First-principles data

Crystal; Space group; Method; Spin splitting of the valence band [meV]; VB spin-splitting coefficient α [eV Å]; Conduction-band spin splitting Δ_c [meV]; Linear spin-splitting coefficient of the conduction band [eV Å]
NaAg2RhF6; R-3; r2SCAN+SOC; 0.00; 0.00; 0.00; 0.00
TiSbO3Cl; C2/m; r2SCAN+SOC; 0.00; 0.00; 0.00; 0.00